Computed values

## As monovacancy near the interface of Al2O3-capped, Ga-terminated GaAs(001), 7.6 Å into the GaAs from interface 1, the upper cation-terminated (001) face of GaAs against Al2O3, at a site bonded to 4 Ga
HSE06 results
remark: one site in one model; one charge is only metastable; this method missed its lab check
optical (vertical) defect level for charge +2 → +1, referenced to the valence band edge of GaAs: 0.38 eV
E_relax after vertical transition (+2 → +1): 0.70 eV
mass-weighted distortion ΔQ (+2/+1): 10.3 amu^½ Å

## an As vacancy near the interface of HfO2 on GaAs(110), 0.9 Å into the GaAs from interface 1, the upper (110) face of GaAs against HfO2, at a site bonded to 3 Ga + 1 Hf
HSE06 results
remark: one site in one model; one charge is only metastable; includes a wider rearrangement of the stack; not converged with the cell's size; this method missed its lab check; includes rebonding
optical (vertical) defect level for charge +2 → +1, referenced to the valence band edge of GaAs: 0.73 eV
E_relax after vertical transition (+2 → +1): 1.68 eV
mass-weighted distortion ΔQ (+2/+1): 29.9 amu^½ Å